Calculated properties

Calculations on tetragonal PbTiO3 in P4mm with PBE0 yield a calculated widest gap near the Fermi level of 3.676 eV and a calculated gap between filled and empty levels of 3.676 eV.
Calculations on the (010) surface of Fe2CoNi in Cm (3.8 Å film) with PBE yield a density of states within about 0.2 eV of the Fermi level of 1.107 states/eV per atom, a spin polarisation near the Fermi level of -68.51 % and a largest spin moment on one atom of 2.856 μB.